Computed values

Task: estimate the r2SCAN result for a (010)-oriented HfTi$_2$CN$_2$ surface [Immm] (6.6 Å thick film).
Answer: average nearest-neighbor distance 2.131 angstrom, slab thickness between the outermost nuclei 4.517 angstrom and shortest interatomic distance d$_{min}$ 2.056 angstrom

Q: What does LDA give for the (001) surface of MgCuAl2 [Cmcm] (7.1 Å film)?
A: The work function φ is 3.94 eV.

Q: What does SCAN give for the tungsten molybdenum rhenium sulfide W$_2$MoReS$_8$ [Pmm2] (remark: doubtful: it includes the strain energy of another functional's geometry)?
A: The ΔH$_f$ is -0.76 eV/atom.

Q: What does PBE give for substitutional lead on the molybdenum site (Pb$_{\mathrm{Mo}}$) (next to 4 Nb and 4 W) in Nb-W-Mo compound NbW$_2$Mo$_2$ [I4mm] (10% Pb doping)?
A: The DOS within ~0.4 eV of E$_F$ is 0.568 states/eV per atom.